First-principles data

At the HSE06 on r2SCAN geometries level, an O atom (bonded to 1 In, 2 Ga and 1 Zn; to 1 In, 1 Ga and 1 Zn without the defect; 3.24 Å from the defect) at an O vacancy holding two H (charge 0; as two H on metals; the missing O was bonded to 2 In and 1 Ga; nearest metals Ga at 1.9 Å, In at 2.3 Å, In at 2.3 Å, In at 3.5 Å and Zn at 4.0 Å) in low-density amorphous InGaZnO4 (4.75 g/cm³) (remark: such values missed their lab check; a learned potential made the glass) shows a NQCC C_Q for ¹⁷O of -3.66 MHz.